formula, space group, case, method, remark, result
Ir3GaC, Pm-3m, -, BLYP, -, density of states N(E) averaged over approximately EF ± 0.2 eV 0.849 states/eV per atom
MnCoAl2, P4/mmm, -, rVV10, -, "density of states N(E) averaged over approximately EF ± 0.2 eV 0.706 states/eV per atom; ⟨vF⟩ 2.886 10⁵ m/s; spin polarization around the Fermi energy -65.27 %; maximum spin magnetic moment on a single atom 1.625 μ_B; magnetocrystalline anisotropy energy (positive for an easy axis) -0.063 meV per atom; MCA energy density (+ easy axis, − easy plane) -0.824 MJ/m³"
MnRu5Ga4, P4/mmm, on the lattice of MnCo5Ga4, optB86b-vdW, -, magnetic moment 0.21 μB per atom
SrV2O4, Cmcm, -, optPBE-vdW, -, density of states N(E) averaged over approximately EF ± 0.4 eV 0.480 states/eV per atom; spin polarization around the Fermi energy 77.70 %; maximum spin magnetic moment on a single atom 1.778 μ_B
La2Sb, I4/mmm, "+3.6% biaxial strain parallel to (001), zero out-of-plane strain", PET-OMat-S (machine-learned potential), -, strain energy 24.73 meV per atom; average in-plane stress (σxx + σyy)/2 (tensile > 0) 3.085 GPa
Ag2CdGeTe4, I-42m, -1.5% strain applied along the [100] axis, HSE06, -, calculated VBM–CBM gap 0.50 eV
Cs2NaInCl6, Fm-3m, -, mTASK, doubtful, orientationally averaged effective hole mass (harmonic average) 1.978 m₀
W4Ta3ReSn4, Amm2, -, HSE06, -, density of states N(E) averaged over approximately EF ± 0.4 eV 0.410 states/eV per atom